DFT results

Formula  Space group  Theory  Result  measured
GaNaP  C2/m, No. 12  r2SCAN  theoretical density 3.21 g/cc; signed distance to the hull of all other phases (positive above) -11 meV per atom; E_coh 2.94 eV per atom  -
HoNaCl4  P2/c, No. 13  r2SCAN+rVV10  theoretical density 3.46 g/cc; signed distance to the hull of all other phases (positive above) 9 meV per atom  -
Cu2Nb  P6/mmm, No. 191  r2SCAN  theoretical density 9.03 g/cc; signed distance to the hull of all other phases (positive above) -19 meV per atom; E_coh 4.75 eV per atom; N(EF) 0.25 per eV per atom  -
Bi6Al2Ca5  Pbam, No. 55  r2SCAN+rVV10  theoretical density 6.32 g/cc; signed distance to the hull of all other phases (positive above) -6 meV per atom; E_coh 3.36 eV per atom; N(EF) 0.18 per eV per atom  -
Mg3KRb2H9  P6_3/mmc, No. 194  r2SCAN  theoretical density 2.32 g/cc; signed distance to the hull of all other phases (positive above) 5 meV per atom; E_coh 2.24 eV per atom  -
MnRh4In3  P4/mmm  r2SCAN  theoretical density 10.62 g/cc; signed distance to the hull of all other phases (positive above) 0 meV per atom; E_coh 4.56 eV per atom; N(EF) 0.19 per eV per atom  -
V6Cu11O26  P-1, No. 2  r2SCAN+U  theoretical density 4.78 g/cc; signed distance to the hull of all other phases (positive above) 6 meV per atom  density 4.776 g/cm³ (fingerite, from X-ray cell)
Co19Pr5B6  P6/mmm, No. 191  r2SCAN  theoretical density 8.30 g/cc; signed distance to the hull of all other phases (positive above) 90 meV per atom; N(EF) 0.54 per eV per atom  -
Sn11Ni4Li9  Cmmm, No. 65  r2SCAN  theoretical density 6.03 g/cc; signed distance to the hull of all other phases (positive above) 59 meV per atom; E_coh 3.09 eV per atom; N(EF) 0.29 per eV per atom  -
PdCr2O6  Pnnm  r2SCAN+U  theoretical density 5.50 g/cc; signed distance to the hull of all other phases (positive above) 54 meV per atom  -
LiPbF5  C2/c  r2SCAN  theoretical density 4.81 g/cc; signed distance to the hull of all other phases (positive above) 35 meV per atom; E_coh 3.65 eV per atom  -
A15 Ta3Sb  -  r2SCAN  theoretical density 15.09 g/cc; E_coh 6.77 eV per atom; N(EF) 0.298 per eV per atom  -